Simulation summary

Compound; Symmetry; Case; Theory; Remark; Work function φ [eV]
rhombohedral ScSbSeTe2; #160; free-standing 2D crystal, 3 layers; DFT-LDA; doubtful; 5.84